DFT results

r2SCAN+rVV10 predicts that Si(110), with one H on each top Si atom, after replacing 9.6 H per nm² by Cl (1.25 nm² cell) (remark: this method missed its lab check on level shifts) has a shift of the vacuum level from the unmodified surface (against the potential deep in the slab) of 1.23 eV.
RPBE//r2SCAN+rVV10 gives amorphous HfO2 with 6.7 OH per nm², after replacing 0.8 OH per nm² by F (1.20 nm² cell) (remark: one patch of a glass that a learned potential made) a shift of the vacuum level from the unmodified surface (against the potential deep in the slab) of 0.28 eV.